Calculated properties

We ran DFT (r2SCAN) on Bi2ReO6 (space group Aea2, #41) and found that its average Bader charge of Bi is 2.00 e, its average Bader charge of Re is 2.89 e and its average Bader charge of O is -1.15 e. When K2Zr3OF12 (space group R-3m, #166) is calculated with DFT (r2SCAN), the m_e* in the ab plane is 42 m0. When Na4Ca2SnP4 (space group Cc) is calculated with r2SCAN + SOC, the valence-band spin splitting is 0.00 meV and the spin splitting of the conduction band is 0.00 meV. We ran r2SCAN shifted to the HSE06 gap on Li4SnIrO6 (space group C2) and found that its n_∞ is 2.22, its clamped-ion dielectric permittivity ε(∞) is 4.95, its real part of the complex refractive index at 589 nm is 2.17, its long-wavelength birefringence is 0.479, its double refraction for 589 nm light is 1.622 and its direct-transition absorption onset at α = 1 × 10⁴ cm⁻¹ is 1.72 eV. We ran DFT (r2SCAN) on BaPtZn3 (space group Pm-3m) and found that its elastic constant C11 is 193 GPa, its elastic constant C12 is 10.5 GPa and its elastic constant C44 is 10.0 GPa. When SrMnS2 (space group Cmcm, #63) is calculated with r2SCAN shifted to the HSE06 gap, the direct-transition absorption onset at α = 1 × 10⁴ cm⁻¹ is 3.50 eV, the calculated absorption onset energy minus bandgap is 0.32 eV, the direct-transition absorption onset at α = 10 × 10⁴ cm⁻¹ is 3.85 eV, the direct optical absorption coefficient α at λ = 589 nm is 0.00 per μm and the photovoltaic efficiency limit of a 0.5 μm film from direct optical transitions is 1.4 %. When CoMnS3 (space group P-1, #2) is calculated with DFT (r2SCAN), the enthalpy of formation is -0.65 eV/atom. When La4PdN (space group C2/c, #15) is calculated with DFT (r2SCAN), the average Bader charge of La is 0.92 e, the average Bader charge of Pd is -1.88 e and the average Bader charge of N is -1.80 e. When VH2P3O10 (space group P21/c, #14) is calculated with r2SCAN+U, the elastic constant C11 is 73.3 GPa, the elastic constant C12 is 21.4 GPa, the elastic constant C13 is 8.5 GPa, the elastic constant C22 is 82.8 GPa, the elastic constant C23 is 15.7 GPa and the elastic constant C33 is 68.3 GPa. When NbNi5 (space group F-43m, #216) is calculated with DFT (r2SCAN), the enthalpy of formation is -0.18 eV/atom. We ran r2SCAN+rVV10 shifted to the HSE06 gap on Cs2BeSiS4 (space group Fddd, #70) and found that its RI at 589 nm (along a) is 2.04, its n_b(589 nm) is 1.96 and its refractive index at 589 nm for light polarized along c is 1.95. When CsLuZnTeSe2 (space group Cmcm) is calculated with r2SCAN+rVV10, the Te-site V_zz is -10.2 ×10²¹ V/m², the electric field gradient asymmetry η at the tellurium nucleus is 0.80, the Se-site V_zz is 14.6 ×10²¹ V/m² and the electric field gradient asymmetry η at the selenium nucleus is 0.23.